NbScSi2(100) slab (space group Pmn2_1, no. 31), 7.4 Å thick
functional: PBE
surface energy: 1.8 J/m2

Al5PAs3Sb (space group Cm, no. 8)
functional: PBEsol
volume: 24 Å³/atom

WC-type MoN (space group P-6m2), (11-20) surface, 8.6 Å film
functional: PBEsol
remark: doubtful: it includes the strain energy of another functional's geometry
surface energy: 2.2 J/m2

Hg2SeTe (space group R3m), (11-20) surface, 9.1 Å film
functional: PET-MAD-S 1.6+D3(BJ) (machine-learned potential)
surface energy: 0.3 J/m2

glaserite-type NaK3Se2O8 (space group P-3m1, no. 164), Nb on the Se site, substituted fraction x = 1/6
functional: PBEsol
net spin moment of the cell: 1 μB
largest spin moment on one atom: 0.372 μB

Mo2Nb2SSe7 (space group P3m1, no. 156), Te on the Se site (site 5 of 7), substituted fraction x = 1/21
functional: PBE+D3(BJ)
substitution energy: 0.6 eV

NbTaTi2Si8 (space group Pm, no. 6)
functional: PET-MAD-S 1.6 (machine-learned potential)
transverse speed of sound in a polycrystal: 4.104 km/s
elastic Debye temperature: 556.0 K

NiCoVSi6 (space group I4mm, no. 107)
functional: LDA
remark: doubtful: it includes the strain energy of another functional's geometry
formation energy: -0.3 eV/atom